r²SCAN predicts that TaW₂Pd (1 0 2) (P4₂/mmc) has an electron work function of 4.5 eV.
GGA-PBEsol predicts that Y₅Ge₃C (0001) (P6₃/mcm) has a surface energy γ of 1.1 J/m2.
r2SCANh predicts that Ag₁₆Hg₇PdGe₈S₃₂ (P1) has a total magnetic moment per atom of 0.0 Bohr magnetons per atom.
r2SCAN+rVV10 predicts that Tl₄HfS₄ (P-1) has a rigidity modulus of 16 GPa and a Young's modulus of 41 GPa.
r²SCAN predicts that Co₂Ge (I4/mmm) has a total magnetic moment per atom of 1.0 Bohr magnetons per atom.
r²SCAN gives NiZn₂ (Cmcm) a mean atomic volume of 12 Å3/atom.
GGA-PBEsol gives BiCdZnO₂(PO₄) (Pnma) an E_form of -1.7 eV/atom.
r²SCAN gives CaCoAlO₄ (Pnma) a total magnetic moment per atom of 0.0 Bohr magnetons per atom.